When Si replacing Al (site 1 of 2) in TiNbAl$_{2}$ (I$\bar{4}$m2, no. 119) (1 of 18 replaced) is calculated with LDA, the density of states within about 0.4 eV of the Fermi energy is 0.677 states/eV per atom. We ran r2SCAN+D3(BJ) on Nb substituting for W (site 1 of 3) in TaW3S5Se3 (P3m1) (1 in 9) and found that its a is 3.271 Å, its unit cell dimension c is 25.04 Å, its doped-site bond distance d$_{avg}$, averaged over the 6 nearest neighbours is 2.464 Å and its volume change per atom is 0.396 %. We ran MACE-MPA-0+D3(BJ) (machine-learned potential) on a neutral I monovacancy in KICl$_{2}$ (C2/c, no. 15) (vs. pure elements, 32 atoms/cell) and found that its formation enthalpy is 1.2 eV. When BaIn4Bi2 (P42/mnm) is calculated with PET-MAD-S 1.6 (machine-learned potential) (remark: without LO-TO splitting), the maximum zone-center phonon frequency (no LO-TO splitting) is 108 cm⁻¹. We ran r²SCAN on LaSe$_{2}$ (Immm, no. 71) and found that its V/N is 30 Å3/atom. We ran SG4 on GaO(110) surface (Imm2, no. 44) (11.5 Å thick film) (remark: doubtful: it includes the strain energy of another functional's geometry) and found that its surface energy σ is 1.9 J/m^2. We ran SCAN on W replacing Pt in Pt$_{2}$Al$_{3}$ (P$\bar{3}$m1, no. 164) (1 of 18 replaced) (remark: doubtful: it includes the strain energy of another functional's geometry) and found that its ΔE$_{sub}$ is 5.4 eV. When Sn replacing Sb in ScHfSb (P4/nmm, no. 129) (1 of 8 replaced) is calculated with N12, the density of states within about 0.4 eV of the Fermi energy is 0.798 states/eV per atom. When Ag$_{2}$CuIn$_{4}$(001) surface (C2/m, no. 12) (5.4 Å thick film) is calculated with HSE06, the density of states within about 0.2 eV of the Fermi energy is 0.475 states/eV per atom. We ran MS1 on a two-dimensional (2D) nanosheet of WMoS$_{3}$Se (remark: doubtful) and found that its electron affinity is 3.9 eV. When a freestanding sheet of GaTaOCl4 (C2, no. 5) (3 layers thick) is calculated with LDA, the electron affinity is 5.4 eV. We ran MS0 on PbSbO2I (P21/m) (remark: doubtful) and found that its electron band mass is 0.65 m_e. We ran r²SCAN on Sc$_{4}$AsSe$_{4}$(110) surface (I4/m, no. 87) (12.0 Å thick film) and found that its avg. NN distance r$_{NN}$ is 2.615 Å, its film thickness measured between the outermost atomic centers is 11.72 Å and its separation of the closest pair of atoms is 2.544 Å. We ran LDA on CaY$_{3}$(11$\bar{2}$0) surface (P$\bar{6}$m2, no. 187) (7.2 Å thick film) and found that its E$_{vac}$ − E$_{F}$ is 2.1 eV. When Ti4Pd2Si3Ge (Amm2) is calculated with r2SCAN+SOC, the density of states within about 0.4 eV of the Fermi energy is 0.553 states/eV per atom and the ΔE$_{mix}$ vs. P4/mbm Ti$_{2}$PdSi$_{2}$ and P4/mbm Ti$_{2}$PdGe$_{2}$ is 2.093 meV/atom. We ran PBEsol on CoAl$_{3}$(11$\bar{2}$0) surface (P$\bar{3}$m1, no. 164) (8.4 Å thick film) and found that its density of states within about 0.2 eV of the Fermi energy is 0.691 states/eV per atom, its DOS spin polarization near E$_{F}$ is -19.63 % and its maximum local spin moment is 0.705 μ_B. We ran GW (G0W0 from r2SCAN) on SiS$_{2}$ (Pna2$_{1}$, no. 33) and found that its theoretical energy gap is 4.7 eV. When a neutral native Rh interstitial in Ca$_{2}$TiRh$_{4}$As$_{3}$ (P$\bar{4}$m2, no. 115) (periodic cell with 30 atoms) is calculated with BEEF-vdW, the density of states within about 0.4 eV of the Fermi energy is 0.588 states/eV per atom. We ran r2SCAN+D3(BJ) on Ti replacing Nb in NbVO$_{5}$ (C2/m, no. 12) (1 of 6 replaced) and found that its theoretical maximum gap around the Fermi energy is 1.757 eV and its theoretical energy separation between the highest filled and lowest empty states is 0.988 eV. We ran HSE06 on Na$_{4}$MgGe$_{2}$Se$_{6}$ (C2, no. 5) and found that its ΔE$_{f}$ is -1.0 eV per atom. When a neutral Au vacancy in TiAuAl2 (P4/mmm) (32-atom cell) is calculated with v2-sregTM, the density of states within about 0.4 eV of the Fermi energy is 0.541 states/eV per atom. We ran r2SCAN+D3(BJ) on a two-dimensional (2D) nanosheet of In$_{5}$Ga$_{3}$Te$_{4}$Se$_{4}$ (Cm, no. 8) (2 layers thick) and found that its theoretical lowest direct bandgap is 1.047 eV. We ran PBEsol on Pt$_{5}$Pd$_{3}$(110) surface (P4/mmm, no. 123) (7.8 Å thick film) and found that its surface energy σ is 2.1 J/m^2. We ran r²SCAN on Bi$_{3}$Sb$_{2}$Te$_{2}$(110) surface (C2/m, no. 12) (8.5 Å thick film) and found that its E$_{vac}$ − E$_{F}$ is 4.7 eV.